{"compound": "PtNi3", "space_group": "#166", "observed": "Ni0.75Pt0.25 (alloy): saturation moment per atom 0.44 μB", "method": "LDA", "net moment [μB/atom]": 0.6}
{"compound": "VAl12", "space_group": "#204", "system": "(001) surface, 7.5 Å film", "method": "r2SCAN+rVV10", "net moment [μB/atom]": 0.1}
{"compound": "Y2CrMnO6", "space_group": "P21/c", "system": "(010) surface, 11.3 Å film", "method": "HSEsol", "remark": "not the ground state", "net moment [μB/atom]": 0.7}
{"compound": "FePdNi3", "space_group": "P-1", "system": "(100) surface, 8.2 Å film", "method": "HSE06", "net moment [μB/atom]": 1.3}
{"compound": "CaMnCl6", "space_group": "#5", "system": "atomically thin sheet, 1 layer", "method": "HISS", "net moment [μB/atom]": 0.4}
{"compound": "Sn2MnTe4", "space_group": "#12", "system": "(100) surface, 6.8 Å film", "method": "HSE06", "net moment [μB/atom]": 0.5}
{"compound": "Ti4CoAg", "space_group": "P4/mmm", "system": "(110) surface, 8.3 Å film", "method": "r2SCAN", "net moment [μB/atom]": 0.4}
{"compound": "Sc5Co4Sn", "space_group": "#123", "system": "(110) surface, 4.3 Å film", "method": "HSE12s", "net moment [μB/atom]": 0.4}
{"compound": "Mn2FeAs", "space_group": "F-43m", "system": "(110) surface, 4.0 Å film", "method": "HISS", "net moment [μB/atom]": 2.7}
{"compound": "Fe2Co", "system": "slab cut parallel to the (001) plane, about 12 Å thick ({110} on the underlying cubic axes), with Ru for the outermost Fe", "method": "vdW-DF-C09", "net moment [μB/atom]": 1.4}
{"compound": "Mn3Co4Ga", "space_group": "I4/mmm", "system": "(100) surface, 6.0 Å film", "method": "HSE06", "net moment [μB/atom]": 2.3}
{"compound": "Ti2CoPd", "space_group": "#123", "system": "(110) surface, 7.9 Å film", "method": "r2SCAN", "remark": "doubtful", "net moment [μB/atom]": 0.1}